Simulation summary

At the transition-state theory on RPBE//r2SCAN+rVV10 level, the reaction Si-H* + Si3H8 → Si-SiH2(SiH3)* + SiH4 (ligand exchange on a hydrogen-ended surface) on H/Si(100)-(2×1) with one H at each end of every dimer (simulation cell of area 1.18 nm²) (remark: not checked against measurements) shows a base-10 logarithm of the forward reaction rate (s⁻¹ per vacant site) for the gaseous reactant at 1 Torr and 100 °C of -37.2, a base-10 logarithm of the forward reaction rate (s⁻¹ per vacant site) for the gaseous reactant at 1 Torr and 200 °C of -29.3, a base-10 logarithm of the forward reaction rate (s⁻¹ per vacant site) for the gaseous reactant at 1 Torr and 300 °C of -24.2 and a base-10 logarithm of the forward reaction rate (s⁻¹ per vacant site) for the gaseous reactant at 1 Torr and 400 °C of -20.5.
At the r²SCAN level, an excess boron atom in a-TiSi (in one cell, at the highest saddle of the easiest endless path, with nearby atoms Si 1.97, Si 1.98, Ti 2.14, Ti 2.15, Ti 2.45 Å away, without zero-point energy) (remark: not checked against measurements; for H in metallic glasses such barriers are mostly above the measured ones; a learned potential made the glass) shows an Ea for permeation per atom, referenced to α-rhombohedral B of 1.24 eV and a diffusion activation energy of 2.04 eV.